We ran r2SCAN on ordered ZnSiP0.5As1.5 (space group C2, #5) (biaxially strained by +2% in the (001) plane) and found that its average volume per atom is 21.3 Å^3/atom.

We ran PBEsol on TaLaPb2O6 (space group R-3, #148) and found that its elastic stiffness constant C33 is 138.5 GPa, its elastic stiffness constant C44 is 48.43 GPa, its isotropic Poisson ratio (VRH) is 0.327, its longitudinal sound velocity vl (polycrystalline) is 4.185 km/s, its aggregate shear-wave velocity VS is 2.120 km/s and its Debye temperature from elastic constants is 285.0 K.

When GaNaGeSeS3 (space group P1, #1) is calculated with PBEsol, the average volume per atom is 24.7 Å^3/atom.

When TlBaLiSb2 (space group I-4m2, #119) is calculated with PBEsol, the formation energy is -0.60 eV atom⁻¹.

We ran r2SCAN on Mg2Na2Si2O7 (space group P-31m, #162) and found that its density ρ is 3.155 g/cm3, its mean nearest-neighbor separation is 1.854 Å, its cell parameter a is 4.988 Å, its lattice constant c is 6.418 Å and its average Na-site bond length (20 nearest neighbors) is 2.968 Å.

We ran PET-MAD-S 1.6 (machine-learned potential) on Al2AuLiS4 (space group I-4, #82) and found that its average volume per atom is 20.4 Å^3/atom.

We ran rigid-ion Morse (force field) on Mg3ZnO4 (space group C2/m) (-1.5% biaxial strain in the (100) plane) and found that its E_strain is 4.911 meV/atom and its mean biaxial stress (tension positive) is -5.712 GPa.

We ran PBEsol on PbIrNb (space group F-43m, #216) (remark: without LO-TO splitting) and found that its ω_max(Γ) is 182 1/cm.

When Pt2ZrS2Te4 (space group P3m1, #156) (at a pressure of 1.5 GPa) is calculated with rVV10, the average volume per atom is 24.3 Å^3/atom.

When Ba2V2Se2OF2 (space group I4/mmm) (-0.75% uniaxial strain along [100]) is calculated with SevenNet-0 (machine-learned potential) (remark: not the ground state; without LO-TO splitting), the ω_max(Γ) is 232 1/cm.

When NiAu2Ag (space group Cm) is calculated with EAM (force field), the aggregate shear-wave velocity VS is 1.554 km/s and the Debye temperature from elastic constants is 209.2 K.

When InNi2Sc (space group Fm-3m, #225) is calculated with r2SCAN, the electronic density of states near the Fermi level (within about 0.2 eV) is 0.588 states/eV per atom and the Fermi velocity averaged over the Fermi surface is 5.105 10⁵ m/s.

When Al2RuTi3 (space group P4/mmm, #123) is calculated with LDA, the electronic density of states near the Fermi level (within about 0.4 eV) is 0.996 states/eV per atom.

We ran HISS on Cr4Ti4C3N (space group I4mm, #107) and found that its average volume per atom is 10.4 Å^3/atom.

When Pb3Pt5 (space group Cmmm, #65) is calculated with r2SCAN (remark: without LO-TO splitting), the ω_max(Γ) is 142 1/cm.

We ran HSE06@PBE on RbYO2 (space group R-3m) (on the lattice of RbLaO2) and found that its calculated lowest direct bandgap is 4.646 eV.

We ran r2SCAN+rVV10 on Ge2As2S5 (space group P-3m1, #164) and found that its formation energy is -0.18 eV atom⁻¹.

We ran r2SCAN on HfZr2Pt3Ga3 (space group Amm2) and found that its average volume per atom is 17.5 Å^3/atom.

When AuMoZr2 (space group P4/mmm, #123) is calculated with HISS (remark: doubtful: differences from other cells or methods may come from unequal k-meshes, smearings or other settings; without LO-TO splitting), the ω_max(Γ) is 240 1/cm.

When CdAg2GeS3Se (space group Cm, #8) is calculated with PBEsol, the average volume per atom is 23.0 Å^3/atom.

We ran LDA on Zn2Si (space group Fm-3m, #225) (under biaxial strain of +2% in the (001) plane, other dimensions fixed) and found that its electronic density of states near the Fermi level (within about 0.2 eV) is 0.223 states/eV per atom, its Fermi velocity averaged over the Fermi surface is 10.24 10⁵ m/s, its E_strain is 7.607 meV/atom and its mean biaxial stress (tension positive) is 3.545 GPa.

We ran PET-OMat-S (machine-learned potential) on ZrCu2Ga (space group Fm-3m) and found that its G_Hill is 32.77 GPa, its Young's modulus (Voigt–Reuss–Hill average) is 90.32 GPa, its elastic stiffness constant C11 is 151.6 GPa, its elastic stiffness constant C12 is 109.5 GPa, its elastic stiffness constant C44 is 44.11 GPa and its isotropic Poisson ratio (VRH) is 0.378.

We ran PBEsol on TiSiC2 (space group P3m1, #156) and found that its reciprocal of the direction-averaged inverse hole effective mass is 0.335 m0, its G_Hill is 77.91 GPa, its Young's modulus (Voigt–Reuss–Hill average) is 204.2 GPa, its elastic stiffness constant C11 is 345.9 GPa and its elastic stiffness constant C12 is 131.1 GPa.

When Zn3Sn2Te5 (space group I-4m2, #119) is calculated with B3PW91, the calculated lowest direct bandgap is 1.514 eV.

When AuCuIn2 (space group Amm2, #38) is calculated with r2SCAN, the electronic density of states near the Fermi level (within about 0.2 eV) is 0.321 states/eV per atom.

When Y3As2Bi (space group P-3m1, #164) (biaxially strained by -1.6% in the (0001) plane) is calculated with OFR2, the average volume per atom is 25.5 Å^3/atom.

We ran r2SCAN+rVV10 on HfZnO3 (space group R3c, #161) and found that its formation energy is -2.91 eV atom⁻¹.

When AlZnPd4Zr2 (space group P-3m1, #164) is calculated with HSEsol, the average volume per atom is 16.6 Å^3/atom.

We ran r2SCAN on α-Ta2C and found that its electronic density of states near the Fermi level (within about 0.2 eV) is 0.224 states/eV per atom and its Fermi velocity averaged over the Fermi surface is 5.017 10⁵ m/s.

When BiPbO2F (space group P21/m, #11) is calculated with PBEsol (remark: doubtful), the reciprocal of the direction-averaged inverse hole effective mass is 2.019 m0.

We ran MS-B86bl on TaRu5 (space group Cmmm) and found that its average volume per atom is 14.2 Å^3/atom.

We ran PBEsol on ThCr2Si2-type Ni2LaAs2 (remark: without LO-TO splitting) and found that its ω_max(Γ) is 247 1/cm.